Computed values

Compound	Case	Method	Remark	Core-level C 1s binding-energy shift (relative to C bonded to H, O and 2 C in gaseous iPrOH) [eV]
(101) face of alpha-cristobalite SiO2 carrying 4.9 hydroxyls per square nanometre as single silanols	C atom (in C10H18HfNO; bonded to H, O and 2 C) of the adsorbed product of the step O-Hf(C5H5)(NMe2)2* + iPrOH → O-Hf(C5H5)(NMe2)(OiPr)* + HNMe2 (earlier: HfCp(NMe2)3 binds at O-H and loses NMe2 as HNMe2), adsorbed at an areal density of 0.61/nm²	HSE06 ΔSCF on r2SCAN+rVV10 geometries	not checked against measurements; the product may have lower forms	-0.36